1. TaNb5P6 [Amm2], -3% biaxial strain in the (100) plane: LDA calculated band gap Eg 0.00 eV